First-principles data

HSE gives the point defect Rh_Si in 4H-SiC (P63mc) (4H polytype, charge 0, spin 1/2, on the hexagonal site of Si, about Cs symmetry, nucleus: C with 3 Si at 1.84 to 1.85 Å and 1 Rh at 2.06 Å, 2.06 Å from the atom with the most spin) an isotropic HFCC for ¹³C of 48.0 MHz, an anisotropic ¹³C HFC A_aniso (A∥ = A_iso + 2A_aniso) of 17.1 MHz, a Voronoi spin population of the atom of 0.187 electrons, a spin-up minus spin-down s occupation in the atom's PAW sphere of 0.009 electrons and a p-orbital spin population in the atom's PAW sphere of 0.091 electrons.
PBEsol on HSE06 geometries gives the point defect W_C in diamond (C) (charge +1, spin 1/2, about D2d symmetry, nucleus: C with 4 C at 1.53 to 1.56 Å, 2.97 Å from the atom with the most spin, mean of 4 alike) an isotropic HFCC for ¹³C of -1.41 MHz, an anisotropic ¹³C HFC A_aniso (A∥ = A_iso + 2A_aniso) of 0.53 MHz and a Voronoi spin population of the atom of 0.000 electrons.